* Ga3Cu2Eu (P6/mmm): r2SCAN ratio of absorption cross-section to particle volume for a small sphere suspended in water at wavelengths of 400 to 700 nm 16 μm²/μm³, ratio of absorption cross-section to particle volume for a small sphere suspended in water at wavelengths of 700 to 1350 nm 4.7 μm²/μm³
* MnZnMg6O8 (P4/mmm): r2SCAN+U valence-band separation E_v1 − E_v2 within the VBM spin channel 0.00 eV
* GaCoFeGe (F-43m): r2SCAN computed electronic band gap 0.00 eV
* AgMg2La8 (C2/m): r2SCAN ε″ (interband, 3 eV) 8.1, ε″ (interband, 5 eV) 3.3
* AgLaCaSi3 (Fmmm): r2SCAN mean Bader effective charge Q_B of Ca 1.41 e, mean Bader effective charge Q_B of La 1.50 e, mean Bader effective charge Q_B of Ag -0.82 e, mean Bader effective charge Q_B of Si -0.70 e
* Y4AsTe2Se (P2/m): r2SCAN+rVV10 real part ε_1 of the complex permittivity for 633 nm light -0.13, ε_2 at 633 nm 5.0
* Ag2Mg(CO3)2 (C2/m): r2SCAN hole effective mass along the b axis 1.3 m_0, hole mass 5° off the a-axis 2.9 m_0, effective hole mass along a direction tilted 5° from the normal to the a–b plane 14 m_0
* KTl2BiBr6 (R3): r2SCAN shifted to the HSE06 gap + SOC real part of the refractive index at 589 nm with the electric field perpendicular to c 2.23, index of refraction along c at a wavelength of 589 nm 2.19